Simulation summary

When cadmium diffusion via vacancies in aluminum (Al) (Fm3̄m, cubic) (substitutional on the Al site, paired with V_Al) is calculated with r²SCAN, the magnetic moment of the cadmium atom in the minimum-energy configuration is 0 μB, the relaxation volume Ω_rel of the lowest-energy state is 2.5 Å3 and the nearest cadmium-aluminum separation in the lowest-energy state is 2.82 angstrom.